Calculated properties

| Formula | Method | Remark | Result | measured |
|---|---|---|---|---|
| Ni (001) on NaF (001) (rock salt structure) | r²SCAN+rVV10 | this method failed a lab check: a work of adhesion's change between two substrates | ideal work of separation (W_sep) 0.46 J m⁻²; Wad (capped at 2γ_metal) 0.46 J m⁻²; wetting angle θ 148 degrees | - |
| Ir (001) on MoB2 (10−14) (rhombohedral MoB2 structure) | r²SCAN+rVV10 | - | ideal work of separation (W_sep) 5.01 J m⁻²; Wad (capped at 2γ_metal) 5.01 J m⁻²; wetting angle θ 66 degrees; interlayer distance at the interface 1.67 Å | - |
| RbO (011)/LaScO3 (111) | r²SCAN+rVV10 | - | separation work 0.58 J m⁻²; shortest interatomic distance across the interface 2.35 Å; interface dipole barrier -0.99 eV | - |
| TaC (100)/HfC (100) | r²SCAN+rVV10 | - | separation work 4.51 J m⁻²; shortest interatomic distance across the interface 2.22 Å; contact potential difference Φ(TaC) − Φ(HfC) -0.42 eV | - |
| Ni (111) on Al2O3 (11−20) (corundum structure) | r²SCAN+rVV10 | this method failed a lab check: a work of adhesion's change between two substrates | ideal work of separation (W_sep) 1.53 J m⁻²; Wad (capped at 2γ_metal) 1.53 J m⁻²; wetting angle θ 112 degrees | Ni on Al2O3: work of adhesion 0.645 J/m² (solid metal) |
| R-3m Sb2Te3(0001) on C2/c Ta2O5(100) | r²SCAN+rVV10 | - | separation work 0.29 J m⁻²; shortest interatomic distance across the interface 3.11 Å; interface dipole barrier -0.04 eV | - |
| P63/m Ba4Ta2O9(10-10) on F-43m ZnTe(110) | r²SCAN+rVV10 | - | separation work 0.59 J m⁻²; shortest interatomic distance across the interface 1.92 Å; interface dipole barrier -1.95 eV | - |
| W (110) on Ni2Si (101) (Co2Si structure) | r²SCAN+rVV10 | - | ideal work of separation (W_sep) 4.92 J m⁻²; Wad (capped at 2γ_metal) 4.92 J m⁻²; wetting angle θ 75 degrees; interlayer distance at the interface 2.01 Å | - |
| Pm-3m YZn(110) on Fd-3m LaMg2(110) | r²SCAN+rVV10 | - | separation work 2.02 J m⁻²; shortest interatomic distance across the interface 2.93 Å; contact potential difference Φ(YZn) − Φ(LaMg2) 0.58 eV | - |
| SnSe2 (0001)/ZnO (0001)A | r²SCAN+rVV10 | - | separation work 0.47 J m⁻²; shortest interatomic distance across the interface 2.82 Å; interface dipole barrier 0.13 eV | - |
| Ho2O3 (110)/Dy2O3 (110) | r²SCAN+rVV10 | - | separation work 3.17 J m⁻²; shortest interatomic distance across the interface 2.23 Å; interface dipole barrier 0.22 eV | - |
| Fm-3m LaN(100) on P63/mmc LaSeF(10-10) | r²SCAN+rVV10 | - | separation work 0.49 J m⁻²; shortest interatomic distance across the interface 2.40 Å; interface dipole barrier -0.45 eV | - |
| ErSb (100)/RbGeI3 (110) | r²SCAN+rVV10 | this method failed a lab check: work of separation | separation work 0.39 J m⁻² | - |
| PbS (110)/Gd2Ti2O7 (110) | r²SCAN+rVV10 | - | separation work 0.52 J m⁻²; shortest interatomic distance across the interface 2.39 Å; interface dipole barrier 0.49 eV | - |
| SiC (110) [F-43m]/monoclinic Ga2O3 (100) | r²SCAN+rVV10 | - | separation work 2.19 J m⁻²; shortest interatomic distance across the interface 1.69 Å; interface dipole barrier 1.58 eV | - |
| P-4m2 InGaAs2(112) [zincblende (110)] on P-4m2 AlInAs2(100) [zincblende (110)], fit 3 | r²SCAN+rVV10 | - | separation work 1.68 J m⁻²; shortest interatomic distance across the interface 2.46 Å; interface dipole potential step -0.12 eV | - |